First-principles data

DFT (r2SCAN) gives an O atom (bonded to 2 In, 1 Ga and 1 Zn; 3.24 Å from the defect) at an O vacancy (charge 0; the missing O was bonded to 1 In, 1 Ga and 1 Zn; nearest metals Zn at 1.5 Å, In at 1.6 Å, Ga at 2.6 Å, Ga at 3.3 Å and In at 3.7 Å) in amorphous InGaZnO4 generated with a cooling rate of 3 K/ps (remark: not checked against measurements; a learned potential made the glass; with the core hole its sign may differ) an O 1s binding energy shift in the initial-state approximation, relative to the O mean in the pristine film of 0.07 eV and a defect-induced initial-state shift in the O 1s binding energy of the same atom of -0.08 eV. DFT (r2SCAN) gives an O atom (neighbours Ga at 1.85 Å (which has 5 O), Ga at 2.02 Å (5 O), In at 2.19 Å (6 O), In at 2.31 Å (6 O)) in amorphous In-Ga mixed oxide with a molar In-to-Ga ratio of 1:1 (defect-free, quenched sample 8) (remark: not checked against measurements; a learned potential made the glass) an O 1s binding energy shift in the initial-state approximation, relative to the O mean in the pristine film of -0.01 eV. DFT (r2SCAN) predicts that an O atom (bonded to 4 In; to 3 In without the defect; 3.20 Å from the defect) at an O vacancy (charge +2; the missing O was bonded to 3 In and 1 Zn; nearest metals Zn at 1.8 Å, In at 2.5 Å, In at 2.7 Å, In at 2.7 Å and Zn at 3.0 Å) in amorphous In-Zn mixed oxide with a molar In-to-Zn ratio of 1:1 (remark: not checked against measurements; a learned potential made the glass; includes a lasting rearrangement of the glass; without the cell's charged background, about 0.2 eV higher per unit of positive charge; with the core hole its sign may differ) has an O 1s binding energy shift in the initial-state approximation, relative to the O mean in the pristine film of 0.24 eV and a defect-induced initial-state shift in the O 1s binding energy of the same atom of 0.48 eV. DFT (r2SCAN) predicts that an O atom (bonded to 2 In and 1 Ga; to 3 In and 1 Ga without the defect; 3.05 Å from the defect) at an O vacancy (charge +2; the missing O was bonded to 3 In; nearest metals In at 2.0 Å, In at 2.3 Å, In at 2.4 Å, Ga at 3.1 Å and Ga at 3.4 Å) in amorphous indium gallium zinc oxide with an atomic ratio of In:Ga:Zn = 3:2:1 (remark: not checked against measurements; a learned potential made the glass; without the cell's charged background, about 0.2 eV higher per unit of positive charge; with the core hole its sign may differ) has an O 1s binding energy shift in the initial-state approximation, relative to the O mean in the pristine film of 0.62 eV and a defect-induced initial-state shift in the O 1s binding energy of the same atom of 0.31 eV. DFT (r2SCAN) predicts that an O atom (bonded to 2 In and 1 Ga; 3.26 Å from the defect) at an O vacancy (charge 0; the missing O was bonded to 2 In and 2 Ga; nearest metals Ga at 1.6 Å, Ga at 1.7 Å, In at 2.6 Å, In at 2.8 Å and Ga at 3.4 Å) in amorphous In-Ga mixed oxide with a molar In-to-Ga ratio of 2:1 (remark: not checked against measurements; a learned potential made the glass; includes a lasting rearrangement of the glass; with the core hole its sign may differ) has an O 1s binding energy shift in the initial-state approximation, relative to the O mean in the pristine film of 0.15 eV and a defect-induced initial-state shift in the O 1s binding energy of the same atom of -0.13 eV. DFT (r2SCAN) gives an O atom (bonded to 2 In and 1 Zn; 3.64 Å from the defect) at interstitial H (charge +1; as a hydroxyl; nearest metals Zn at 2.3 Å, Zn at 2.4 Å, Zn at 2.8 Å, Zn at 2.8 Å and Zn at 2.8 Å) in amorphous In-Zn mixed oxide with a molar In-to-Zn ratio of 1:5 (remark: not checked against measurements; a learned potential made the glass; without the cell's charged background, about 0.2 eV higher per unit of positive charge; with the core hole its sign may differ) an O 1s binding energy shift in the initial-state approximation, relative to the O mean in the pristine film of -0.36 eV and a defect-induced initial-state shift in the O 1s binding energy of the same atom of -0.08 eV. DFT (r2SCAN) predicts that an O atom (neighbours Ga at 1.76 Å (which has 3 O), In at 2.06 Å (6 O), Zn at 2.17 Å (5 O); 3.11 Å from the defect) at an O vacancy (charge +2; the missing O was bonded to 2 In and 2 Ga; nearest metals Ga at 2.4 Å, In at 2.5 Å, Ga at 2.6 Å, In at 2.9 Å and In at 3.6 Å) in amorphous indium gallium zinc oxide with an atomic ratio of In:Ga:Zn = 2:3:1 (remark: not checked against measurements; a learned potential made the glass; without the cell's charged background, about 0.2 eV higher per unit of positive charge; with the core hole its sign may differ) has an O 1s binding energy shift in the initial-state approximation, relative to the O mean in the pristine film of 0.16 eV and a defect-induced initial-state shift in the O 1s binding energy of the same atom of 0.64 eV. DFT (r2SCAN) predicts that an O atom (bonded to 3 In; 1.61 Å from the defect) at interstitial H (charge +1; as a hydroxyl; nearest metals In at 2.6 Å, In at 2.7 Å, In at 2.8 Å, In at 2.9 Å and In at 3.0 Å) in amorphous In-Zn mixed oxide with a molar In-to-Zn ratio of 2:1 (remark: not checked against measurements; a learned potential made the glass; without the cell's charged background, about 0.2 eV higher per unit of positive charge; with the core hole its sign may differ) has an O 1s binding energy shift in the initial-state approximation, relative to the O mean in the pristine film of -0.06 eV and a defect-induced initial-state shift in the O 1s binding energy of the same atom of 0.17 eV.